KH2PO2 (space group C2/c) was studied in r2SCAN, where its stiffness coefficient c44 equals 5.9 GPa, its stiffness coefficient c55 equals 10.6 GPa, its stiffness coefficient c66 equals 6.6 GPa, its stiffness coefficient c15 equals -6.4 GPa, its stiffness coefficient c25 equals 0.1 GPa and its stiffness coefficient c35 equals -3.6 GPa.
Within r2SCAN, Pd6Ag5Sb (space group Immm) is found to have a worst-axis ρ_0λ of 19.0 ×10⁻¹⁶ Ω m².